DFT results

product complex of the gas-phase ligand exchange Cu(acac)2 + AlH3 → CuH(acac) + AlH2(acac), doublet; acac: acetylacetonate by PW6B95-D3(BJ)//ωB97X-D3(BJ) (remark: not checked against measurements) => 298 K enthalpy referenced to the isolated reactants -211.5 kJ/mol
reactant complex of the gas-phase protolysis Ir(EtCp)(cod) + CH3OH → Ir(CH3O)(cod) + EtCpH, singlet; EtCpH: 1-ethylcyclopentadiene, cod: 1,5-cyclooctadiene by ωB97M-V//ωB97X-D3(BJ) (remark: not checked against measurements) => 298 K enthalpy referenced to the isolated reactants -27.9 kJ/mol
Ru(CO)4···CH3CH2I precursor complex on the gas-phase oxidative-addition pathway to Ru(C2H5)I(CO)4, singlet by PW6B95-D3(BJ)//ωB97X-D3(BJ) (remark: not checked against measurements) => 298 K enthalpy referenced to the isolated reactants -67.1 kJ/mol
post-reaction complex of the ligand exchange AlCl3 + AlI3 → AlCl2I + AlClI2 in the gas phase, singlet by PW6B95-D3(BJ)//ωB97X-D3(BJ) (remark: not checked against measurements) => 298 K enthalpy referenced to the isolated reactants -123.7 kJ/mol
Co(CO)2(NO)···Si2H6 precursor complex on the gas-phase oxidative-addition pathway to Co(SiH3)2(CO)2(NO), singlet by PW6B95-D3(BJ)//ωB97X-D3(BJ) (remark: not checked against measurements; spin-contaminated) => 298 K enthalpy referenced to the isolated reactants -60.6 kJ/mol
ligand-exchange intermediate for ZrF4(g) + Al(C2H5)3(g) → Zr(C2H5)F3(g) + Al(C2H5)2F(g), singlet, with both the old and the new bonds by r2SCAN-D4//ωB97X-D3(BJ) (remark: not checked against measurements) => 298 K enthalpy referenced to the isolated reactants -101.6 kJ/mol
WCl4···SiCl(NH2)3 product complex formed from WCl5 and Si(NH2)3 in the gas phase, triplet; second reactant: a molecular model of a K centre, which is a threefold Si with an unpaired electron; surface modeled: silicon nitride by ωB97M-V//ωB97X-D3(BJ) (remark: not checked against measurements; strong spin-orbit coupling is left out) => 298 K enthalpy referenced to the isolated reactants -373.5 kJ/mol
post-reaction complex of the ligand exchange ZrF4 + AlH(CH3)2 → ZrHF3 + Al(CH3)2F in the gas phase, singlet by PBE0-D3(BJ)//ωB97X-D3(BJ) (remark: not checked against measurements) => 298 K enthalpy referenced to the isolated reactants -109.4 kJ/mol
pre-reactive complex in the gas-phase reaction of Al(CH3)3 with SiF(OSiH3)3 to give Al(CH3)2F and Si(CH3)(OSiH3)3, singlet; second reactant: a molecular model of a fluoride; surface modeled: silica by PW6B95-D3(BJ)//ωB97X-D3(BJ) (remark: not checked against measurements) => 298 K enthalpy referenced to the isolated reactants -55.0 kJ/mol
product complex of the gas-phase ligand exchange Al(CH3CH(CH3)O)(CH3)2 + Zn(C2H5)2 → Al(C2H5)(CH3)2 + Zn(CH3CH(CH3)O)(C2H5), singlet by PW6B95-D3(BJ)//ωB97X-D3(BJ) (remark: not checked against measurements) => 298 K enthalpy referenced to the isolated reactants -90.3 kJ/mol
pre-reactive complex for the silylation reaction AlF3 + SiH2Cl2 → Al(SiHCl2)F2 + HF in the gas phase, singlet by PW6B95-D3(BJ)//ωB97X-D3(BJ) (remark: not checked against measurements) => 298 K enthalpy referenced to the isolated reactants -60.4 kJ/mol
pre-reaction complex for the gas-phase abstraction reaction ScBr3 + H → ScBr2 + HBr, doublet by PW6B95-D3(BJ)//ωB97X-D3(BJ) (remark: not checked against measurements) => 298 K enthalpy referenced to the isolated reactants -36.3 kJ/mol
the product complex of the gas-phase ligand exchange Cu(iPr-amd) + AlH3 → CuH + AlH2(iPr-amd), singlet; iPr-amd: N,N'-diisopropylacetamidinate by ωB97M-V//ωB97X-D3(BJ) (remark: not checked against measurements) => 298 K enthalpy referenced to the isolated reactants -273.0 kJ/mol
IrCl3···HI precursor complex on the gas-phase protolysis pathway to IrCl2I + HCl, triplet by ωB97M-V//ωB97X-D3(BJ) (remark: not checked against measurements; strong spin-orbit coupling is left out) => 298 K enthalpy referenced to the isolated reactants -79.6 kJ/mol
post-reaction complex of the ligand exchange TaI5 + AlH3 → TaHI4 + AlH2I in the gas phase, singlet by r2SCAN-D4//ωB97X-D3(BJ) (remark: not checked against measurements) => 298 K enthalpy referenced to the isolated reactants -172.0 kJ/mol
reactant adduct in the vapor-phase ligand-exchange step Rh(CH2CHCH2)(CO)2 + AlCl3 → RhCl(CO)2 + Al(CH2CHCH2)Cl2, singlet by PBE0-D3(BJ)//ωB97X-D3(BJ) (remark: not checked against measurements) => 298 K enthalpy referenced to the isolated reactants -103.6 kJ/mol